| Formula | System | Method | Remark | Result |
|---|---|---|---|---|
| the reaction HCN* → CH* + N* on Si-terminated ZrSi2(021) (axes c < a < b) | - | RPBE//rev-vdW-DF2 | - | forward activation barrier from the adsorbed reactant 1.18 eV; ETS relative to the gas-phase reactant 0.23 eV |
| the reaction CH3CH2CH3* → CH3CH2CH2* + H* on Si-terminated TiSi(210) (axes b < c < a) | - | r2SCAN+rVV10//rev-vdW-DF2 | the same calculation in rev-vdW-DF2 missed its lab check | forward activation barrier from the adsorbed reactant 1.12 eV; ETS relative to the gas-phase reactant 0.65 eV |
| reaction Mo(N(CH3)2)3* → Mo(N(CH3)2)2* + N(CH3)2* on Mo(321) | - | RPBE//rev-vdW-DF2 | the top lies below the separated reactants or products | forward activation barrier from the adsorbed reactant -0.02 eV |
| the reaction W(C2H5)F* → W(C2H5)* + F* on W(110) | - | RPBE//rev-vdW-DF2 | - | forward activation barrier from the adsorbed reactant 1.24 eV |
| the reaction Ru(Cp)* → Ru(cyclo[CCHCHCHCH])* + H* on Ru(0001) precovered with 3.9 O per nm² | 1.02 nm² cell | r2SCAN+rVV10//rev-vdW-DF2 | the same calculation in rev-vdW-DF2 missed its lab check on clean surfaces' barriers | forward activation barrier from the adsorbed reactant 0.97 eV; reverse activation energy relative to the separately adsorbed products 0.39 eV; change in transition-state energy from the clean surface, with both energies relative to the gas 0.62 eV |
| the reaction Al(CH3CH(CH2)CH3)Cl* → Al(CH3CH(CH2)CH3)* + Cl* on Al-terminated γ-TiAl(110) | - | optB88-vdW//rev-vdW-DF2 | the same calculation in rev-vdW-DF2 missed its lab check | forward activation barrier from the adsorbed reactant 0.15 eV |
| the reaction CCHCHCC* → CCHCHC* + C* on Rh(211) | - | optB88-vdW//rev-vdW-DF2 | the same calculation in rev-vdW-DF2 missed its lab check | forward activation barrier from the adsorbed reactant 1.40 eV |
| CH2NH* → CH2* + NH* on the Mo/N-terminated β-Mo2N(001) surface | - | r2SCAN+rVV10//rev-vdW-DF2 | the same calculation in rev-vdW-DF2 missed its lab check | forward activation barrier from the adsorbed reactant 1.70 eV; ETS relative to the gas-phase reactant -1.01 eV |